Computed values

* Hf2TaTe6 (C2/m, No. 12), two-dimensional crystal, 1 ML: r2SCAN+D3(BJ) average DOS within approximately ±0.2 eV of the Fermi level 0.409 states/eV per atom
* Ti3Co2Cu3(10-10) surface (P-62m, No. 189), 5.6-Å-thick slab: r2SCAN+rVV10 average DOS within approximately ±0.2 eV of the Fermi level 1.058 states/eV per atom
* WReS4 (Pmmn), sheet, 1 layer: r2SCAN average DOS within approximately ±0.2 eV of the Fermi level 0.491 states/eV per atom
* CrZn4(1 1 0) surface (I4/m, No. 87), 4.2-Å-thick slab: r2SCAN average DOS within approximately ±0.2 eV of the Fermi level 0.397 states/eV per atom, spin polarization near the Fermi level 1.71 %, largest local magnetic moment (spin contribution) 3.604 Bohr magnetons
* Rb(0 0 1) surface (I4/mmm, No. 139), 16.0-Å-thick slab: MS1 (remark: doubtful) average DOS within approximately ±0.2 eV of the Fermi level 1.036 states/eV per atom
* Hf3Se4Te2 (C2/m): TM average DOS within approximately ±0.2 eV of the Fermi level 0.081 states/eV per atom
* Hf3RhCo2Al3(10-10) surface (P-62m, No. 189), 5.9-Å-thick slab: HSE12s (remark: doubtful) average DOS within approximately ±0.2 eV of the Fermi level 0.767 states/eV per atom
* Cd5S3Se2 (Immm, No. 71): LDA average DOS within approximately ±0.2 eV of the Fermi level 0.261 states/eV per atom